Calculated properties

DFT (r2SCAN) predicts that an O atom (bonded to 2 In and 1 Ga; 3.62 Å from the defect) at an O vacancy holding one H (charge -1; as H on metal; the missing O was bonded to 2 In and 2 Ga; nearest metals Ga at 1.8 Å, Ga at 2.3 Å, In at 2.5 Å, Zn at 3.4 Å and In at 3.5 Å) in amorphous InGaZnO<sub>4</sub> generated with a cooling rate of 270 K/ps (remark: such values missed their lab check; a learned potential made the glass; the structure isn't a minimum in HSE06; it may ionize in a larger cell; metals trap two of the electrons, and in HSE06 such forms are almost never as stable as charge +1; includes a lasting rearrangement of the glass) has a ¹⁷O quadrupole coupling constant (C_Q) of 4.82 MHz and a quadrupole asymmetry parameter η of 0.25.
RPBE predicts that BH<sub>3</sub> adsorbed on the clean Mo(110) surface (intact molecule, surface coverage 0.89 nm^-2) (remark: the same calculation in r2SCAN+rVV10 missed its lab check) has an adsorption energy relative to ½ B<sub>2</sub>H<sub>6</sub> of -1.51 eV.
DFT (r2SCAN) gives CsCl-type RhAl(110) roughened by a half-monolayer strip of its own atoms between two straight steps (step-step distance approx. 12.6 Å, in-plane cell area 75 Å²) (remark: not checked against measurements) a fraction of reflected electrons with conserved in-plane wavevector of 0.63 and an interband reflection probability of electrons of 0.13.
one-shot HSE06 on r2SCAN+rVV10 orbitals and geometries gives an isolated slab with 8 metal-atom layers built from bulk ferroelectric Pca21 HfO<sub>2</sub> in the (011) orientation (polar axis along c, 1×2 cell, F⁻ adsorption on the positive face and F-for-O substitution on the negative face, 1 of each per 74 Å² cell) (remark: this method missed its lab check; the k-mesh can miss a band edge) an IP (bulk VBM, P⁺ surface) of 8.04 eV and an E<sub>vac</sub> − E<sub>VBM</sub>(bulk) at the negative polar surface of 8.43 eV.
rev-vdW-DF2//r2SCAN+rVV10 gives the reaction Zr* + 4 F* + 4 Al(CH3)3(g) → Zr vacancy + Zr(CH3)4(g) + 4 AlF(CH3)2(g) at a top Zr atom (originally bonded to 6 F) on (-111) surface of β-ZrF<sub>4</sub> (1.80 nm² slab cell) (remark: r2SCAN+rVV10 missed its lab check on which materials etch) an overall reaction energy per removed atom of 3.43 eV.
a collision-limit estimate on PBE0-D3(BJ) gives the gas-phase reaction GeMe3Et → GeMe2Et + Me (remark: not checked against measurements) a log10(k∞,max/s⁻¹) at 200 °C of -17.4, a log10(k∞,max/s⁻¹) at 300 °C of -11.1 and a log10(k∞,max/s⁻¹) at 400 °C of -6.7.
r2SCAN+rVV10 predicts that HfI4 adsorbed on a full inhibitor layer of 3-hexyne (bound by hexyne → C6H9* + ½ H2; 3.2 per nm²), less one molecule per cell, on clean Ru(0001) (in-plane cell area 1.57 nm²) (remark: it binds more strongly between the inhibitors) has a shortest iodine–hydrogen distance, from the molecule to an inhibitor of 3.19 angstrom, a z(Hf, precursor) − z(top heavy atom, undisturbed layer) of 3.0 angstrom and a net QTAIM (Bader) charge of the adsorbed species of 0.03 e.
DD-PBE0 + transition-state theory with r2SCAN prefactors gives oxygen vacancy in 3:2:1 amorphous In-Ga-Zn oxide (In:Ga:Zn cation ratio) (174-atom cell, configuration 3) (remark: a learned potential made the glass; not checked against measurements; corrected for the glass's own relaxation) an Arrhenius activation energy of the defect diffusivity (q = +2, 100–400 °C) of 1.13 eV and a log10 D<sub>0</sub> (cm²/s), q = +2, 100–400 °C of -2.3.
LDA on r2SCAN+rVV10 geometries gives a free-standing (110) film of 10 cation layers cut from rock salt (Fm-3m) MgO (2×2 cell, with 2 NH3 taken up on each face per 50 Å² cell) (remark: not checked against measurements) a specific surface energy (mean of both faces, relative to the crystal and free NH3 at 0 K) of 1.18 J m-2, an energy relative to the bulk rock salt (Fm-3m) phase and free NH3 at 0 K of 183.0 meV per cation and a ΔE<sub>ads</sub> per NH<sub>3</sub> vs. the bare slab (exothermic if negative) of -2.117 eV.
DFT (r2SCAN) predicts that the Cu/Cu via interface, fcc (111) on both sides, with 7.5 Cl atoms/nm² at the interface (bottom-to-top order, close-packed directions parallel, both leads aligned) (remark: this method missed its lab check; an idealized interface) has a work of separation at the weakest cut of 0.26 J m-2.
hybrid DFT (HSE06) gives a gold dopant on a tungsten site in 2H-tungsten diselenide a highest stable charge state of 1 e.
r2SCAN+rVV10 with PBEsol's Born charges and ε∞ gives Ruddlesden-Popper Ca4Sn3O10 (stress-free, space group P21/c, the ideal Ruddlesden-Popper cell's axes a ≤ b, single domain at 0 K and fixed strain) (remark: the Ruddlesden-Popper cell can't hold tilts that may lower it) a static dielectric constant along a of 13.8, a b-axis static dielectric constant of 13.8 and a static permittivity parallel to the c axis of 14.6.